DFT results

Within ωB97X-D3(BJ), the product complex of the gas-phase protolysis ScCp2Cl + HCl → ScCpCl2 + CpH (singlet state) is found to have a r_Sc–C (bond cleaved in the reaction) of 2.76 Å, a Sc-C Mayer bond order (bond broken by the reaction) of 0.63, a r_H–Cl (bond cleaved in the reaction) of 3.08 Å, a H-Cl Mayer bond order (bond broken by the reaction) of 0.00, a Sc–Cl distance (bond formed in the reaction) of 2.35 Å and a Mayer bond order for the scandium–chlorine bond established in the course of the reaction of 0.98. the reactant complex of the gas-phase ligand exchange ScCp2Cl + Al(CH3)3 → Sc(CH3)CpCl + Al(CH3)2Cp (singlet state) was studied in ωB97X-D3(BJ), where its r_Sc–C (bond cleaved in the reaction) equals 2.44 Å, its Sc-C Mayer bond order (bond broken by the reaction) equals 1.97, its r_Al–C (bond cleaved in the reaction) equals 2.06 Å, its Al-C Mayer bond order (bond broken by the reaction) equals 0.67, its Sc–C distance (bond formed in the reaction) equals 2.47 Å and its Mayer bond order for the scandium–carbon bond established in the course of the reaction equals 0.50.